Calculated properties

r2SCAN+rVV10 run on capacitor at V = 0 (film: wurtzite AlN (0001), both electrodes: TiN (111) with Ti termination), 8 cation planes thick, rock-salt TiN strained to fit the film, abrupt single-domain model, with 1/3 N added for each outermost cation at its top interface, polarized toward the top interface, at the interface that the polarization points toward (remark: not checked against measurements) finished: surface density of contacts between the film's N and the electrode's Ti = 12.0 per nm², length of the shortest contact between nitrogen in the film and titanium in the electrode = 1.98 angstrom, ⟨d⟩ of N(film)–Ti(electrode) contacts = 1.99 angstrom, surface density of contacts between the film's Al and the electrode's Ti = 36.0 per nm², length of the shortest contact between aluminum in the film and titanium in the electrode = 3.31 angstrom, ⟨d⟩ of Al(film)–Ti(electrode) contacts = 3.33 angstrom
r²SCAN run on NbP in I41md, free-standing 0.67 nm thick (100) film, 4 atomic layers, with 2.6 N atoms/nm² adsorbed in an ordered layer on the top face (remark: magnetic here, unlike the bulk, perhaps spuriously; functionals differ widely on its moments) finished: largest atomic moment, m_max = 0.36 Bohr magnetons, min. on-site moment μ_min (negative if antiparallel to μ_max) = -0.10 Bohr magnetons, signed sum of atomic magnetic moments in the 17-atom cell = 0.33 Bohr magnetons
r²SCAN run on amorphous In-Ga-Zn-O (In:Ga:Zn = 1:2:1), O atom (bonded to 2 In and 1 Ga; 3.56 Å from the defect) at interstitial H (charge +1; as a hydroxyl; nearest metals Ga at 2.4 Å, Ga at 2.4 Å, Zn at 2.6 Å, Zn at 2.7 Å and In at 2.8 Å) (remark: such values missed their lab check; a learned potential made the glass) finished: ¹⁷O quadrupolar coupling constant C_Q = 5.04 MHz, electric field gradient asymmetry parameter = 0.44
HSE run on oxygen vacancy near the a-SiO2/β-Ga2O3(-201) interface, 3.1 Å into the amorphous SiO2 from interface 2, at a site bonded to 2 Si, Fermi level at the VBM of β-Ga2O3, against O2 molecules (remark: one site in one model; not checked against measurements) finished: defect formation energy in charge state 0 = 5.23 eV
B3LYP-D4/C-PCM run on Int2 (Hf(OH)3-OHf(OH)3 + H3PO4, Hf–O cleavage, HfO2 cluster model, aq.), 4 further explicit waters, etchant at 1 mol/L, a path on which the metal first binds the new group; at this point: with the bond whole and a new group other than water on the metal finished: internuclear distance of the scissile Hf–O bond to the leaving group = 2.407 angstrom
ωB97M-V/SMD//B3LYP-D4 run on Si–O bond cleavage in Si(OH)2F-OSiH3 (a cluster model of SiO2) by H3PO4 in aqueous solution, etchant at 1 mol/L, no additional explicit waters, associative path (remark: this method missed its lab check) finished: reactant-complex free energy at 25 °C, referenced to the free reactants = 14.0 kJ/mol, ΔG_TS1 relative to the sum of the isolated reactants (Si–O bond making, T = 25 °C) = 37.0 kJ/mol, G(first intermediate, adduct) − G(separated reactants) at 25 °C = 31.7 kJ/mol, Gibbs free energy change from the isolated reactants to the second transition state (hydrogen transfer) at 25 °C = 59.8 kJ/mol, second-intermediate free energy referenced to the free reactants (adduct, 25 °C) = 54.2 kJ/mol, Gibbs free energy of TS3 (Si-O bond cleavage) relative to the separated reactants at 25 °C = 55.0 kJ/mol
PBEsol ΔSCF on r2SCAN+rVV10 geometries run on bare α-Al2O3(0001), F atom (bonded to Al of the surface; F-surface Al 1.64 Å) of the adsorbed product of the step WF5* → WF4* + F* (earlier: WF6 dissociates at its bond to F), coverage 0.73 per nm² (remark: not checked against measurements; the product may have lower forms) finished: F 1s binding energy minus that of F bonded to W in gaseous WF6 = -3.82 eV
LAK on r2SCAN geometries run on amorphous In-Ga-Zn-O (In:Ga:Zn = 3:2:1), O atom (bonded to 2 In and 1 Zn; to 3 In and 1 Zn without the defect; 2.21 Å from the defect) at interstitial H (charge -1; as H on metal; nearest metals In at 1.8 Å, In at 2.2 Å, Zn at 2.8 Å, In at 3.2 Å and Ga at 3.4 Å) (remark: such values missed their lab check; a learned potential made the glass; usually not the lowest form at this charge) finished: ¹⁷O quadrupolar coupling constant C_Q = 5.19 MHz